{"formula": "In2SiGeO7", "sg": "Cm", "xc": "PBEsol", "energy of mixing from In2Ge2O7 and In2Si2O7 in the C2/m structure [meV/atom]": 3.88}